SCAN gives MgSnN2 (R3m) (at 2.5 GPa) a volume of 13.8 Å³ per atom.